PbZr0.5Ti0.5O3(001) thin-film capacitor (polar tetragonal P4mm phase) with TiC(001) electrodes at zero bias (short circuit), 16 cation planes thick, ending in (Zr,Ti)O2 below and PbO above, ordered alloy, rock-salt TiC strained to fit the film, abrupt single-domain model by r²SCAN+rVV10 (remark: not checked against measurements; the electrode is strained by up to 7.7%; carriers spilled into the film in r2SCAN+rVV10, so barriers and fields reflect a pinned band edge, not the interface) => average electron barrier of the two contacts, poled up minus poled down -0.34 eV, VTE at which both polarities are equally favorable in energy (first-order estimate) -0.27 V
orthorhombic (Pca2_1) Hf0.5Zr0.5O2(001) ferroelectric capacitor with Ta-terminated TaN(111) electrodes at zero bias, 8 cation planes thick, ordered alloy, rock-salt TaN strained to fit the film, abrupt single-domain model, polarization counted from cubic fluorite, with 1/2 O removed for each outermost cation at its top interface by RPBE on r²SCAN+rVV10 geometries (remark: not checked against measurements; an electrode reconstructed) => average electron barrier of the two contacts, poled up minus poled down -0.72 eV, ΔE (Pup state minus P_down state) 0.26 J m⁻²
wurtzite Al0.67Sc0.33N(0001) capacitor with short-circuited W(110) electrodes, 8 cation planes thick, ordered alloy with zigzag chains of the rarer cation, bcc W strained to fit the film, abrupt single-domain model, with 1/3 N added for each outermost cation at its top interface by RPBE on r²SCAN+rVV10 geometries (remark: not checked against measurements) => average electron barrier of the two contacts, poled up minus poled down -0.07 eV, ΔE (Pup state minus P_down state) -0.84 J m⁻²
orthorhombic (Pca2_1) Hf0.5Zr0.5O2(001) ferroelectric capacitor with Ti-terminated TiN(111) electrodes at zero bias, 8 cation planes thick, ordered alloy, rock-salt TiN strained to fit the film, abrupt single-domain model, polarization counted from cubic fluorite, with La in place of all the outermost cations and 1/2 O removed for each outermost cation at its top interface by RPBE on r²SCAN+rVV10 geometries (remark: not checked against measurements; sensitive to spin) => average electron barrier of the two contacts, poled up minus poled down -0.13 eV
short-circuited Pd(001)/PbZr0.5Ti0.5O3(001)/Pd(001) capacitor with a tetragonal P4mm film, 16 cation planes thick, ending in (Zr,Ti)O2 below and PbO above, ordered alloy, fcc Pd strained to fit the film, single domain by LDA on r²SCAN+rVV10 geometries (remark: not checked against measurements; sensitive to the k-mesh; sensitive to spin; an interface reacted) => average electron barrier of the two contacts, poled up minus poled down 0.69 eV
a shorted capacitor of polar (Pca21) Hf0.5Zr0.5O2 (111) between Pt(111) electrodes, 6 cation planes thick, ordered alloy, fcc Pt strained to fit the film, abrupt single-domain model, polarization counted from cubic fluorite, with Ta in place of all the outermost cations and 1/2 O added for each outermost cation at its top interface by TASK on r²SCAN+rVV10 geometries (remark: not checked against measurements; an electrode reconstructed) => average electron barrier of the two contacts, poled up minus poled down 0.11 eV